| compound | space group | case | functional | result |
|---|---|---|---|---|
| BaSnSb2S6 | P-31c | - | r2SCAN | magnetization M 0.00 μB/atom |
| FeCuYO4 | P2/m, #10 | - | r2SCAN+U | magnetization M 0.00 μB/atom |
| Tc2SrK2O5F2 | I4/mmm, #139 | double counting: following, kelvin: 600 | r2SCAN+DMFT at 600 K, paramagnetic | largest long-time local moment (z component, paramagnetic DMFT) 2.49 μB; maximum root-mean-square z component of the instantaneous local moment in DMFT 2.73 μB |
| BaMgS2 | Fdd2 | - | r2SCANh | magnetization M 0.00 μB/atom |